Task: estimate the r²SCAN+rVV10 result for ordered ZnSn0.5Si0.5As2 in I-42m, no. 121 (temperature: 300).
Answer: κL along c at 300 K (r2SCAN-BTE) 15.37 W/(m K)

Task: estimate the Boltzmann equation in r²SCAN+rVV10 result for GeOsS in Pmn2_1, no. 31 (temperature: 300).
Answer: average lattice thermal conductivity at 300 K (r2SCAN+rVV10) 27.8 W/(m K), lattice contribution to the thermal conductivity along the least conducting axis at 300 K, calculated by solving the BTE with the r²SCAN functional 26.80 W/(m K), anisotropy factor κ_lat(max)/κ_lat(min) at T = 300 K from the BTE with the r2SCAN meta-GGA 1.10, average phonon linewidth-to-frequency ratio at 300 K from the Boltzmann transport equation with r2SCAN 0.40 % and fraction of the phonon thermal conductivity carried by interband tunneling at 300 K (r2SCAN BTE) 0.00 %

Q: What does HSE06 give for KP3 in R3, no. 146?
A: The mean atomic volume is 32 Å³ per atom.

Task: estimate the PBEsol result for ordered TbNi3Ga0.5Al4.5 in P6/mmm, no. 191.
Answer: mean atomic volume 15 Å³ per atom